Calculated properties

| compound | space group | theory | E_f [eV/atom] |
|---|---|---|---|
| Pb4C3Ge | P-43m | PBE+D3(BJ) | 1.3 |